Calculated properties

## Cd3Hg2Se5 (R3m), +1% biaxial strain in the (10-10) plane
PBEsol results
V/N: 28.7 A^3/atom

## SrMgNBr (R-3m)
r²SCAN results
V/N: 19.6 A^3/atom

## MgSc₃Pd₂ (No. 123)
HISS results
theoretical energy gap: 0.00 eV

## BaSe₃ (No. 113), +2.4% [100] uniaxial strain
PET-MAD-S 1.6 (machine-learned potential) results
E(ε) − E(0): 1.739 meV atom⁻¹
longitudinal stress in uniaxial tension (+) or compression (−): 0.777 GPa